Computed values

ordered Ta₀.₅Nb₀.₅W₂ in Cmmm, 1 + 1 superlattice / vdW-DF-C09 / enthalpy of formation: -0.07 eV atom⁻¹
YScAlInN₄ in Cm, 1 + 1 superlattice / MACE-MPA-0 (machine-learned potential) / polycrystalline shear modulus in the Voigt-Reuss-Hill approximation: 77.79 GPa / Young's modulus (Voigt–Reuss–Hill average): 199.6 GPa / largest normal-mode wavenumber at the simulation cell's Brillouin-zone center: 591.7 cm⁻¹ / isotropic Poisson ratio (VRH): 0.283 / longitudinal sound velocity v_l (polycrystalline): 6.805 km s⁻¹ / v_t (polycrystal): 3.744 km s⁻¹
SnSe2, sheet, two layers, parallel, Se over a deeper Se / DFT (LDA) / electron affinity (EA): 5.52 eV
rock-salt CdTe in Fm-3m / WC (remark: doubtful) / near-Fermi-level density of states (DOS, window half-width ≈ 0.4 eV): 0.384 states/eV per atom
Pb₄MnFeSe₄Te₂ in P3m1, 1 + 1 superlattice / PET-OMat-S (machine-learned potential) / V/N: 27.5 Å³/atom
ordered In₀.₅Ga₀.₅S₀.₅Se₀.₅, freestanding sheet, two layers, parallel, S over a hollow / PBE+D3(BJ) (remark: doubtful) / E_vac − E_VBM: 5.26 eV
indium manganese aluminum oxide In₂MnAlO₆ in P-6m2, 1 + 1 superlattice / DFT (r2SCAN) (remark: doubtful: it includes the strain energy of another functional's geometry) / enthalpy of formation: -2.27 eV atom⁻¹
ordered Na₀.₅Li₀.₅Te₀.₅Se₀.₅ in P3m1, 2 + 2 superlattice / PET-OMAD-S (machine-learned potential) / enthalpy of formation: -0.72 eV atom⁻¹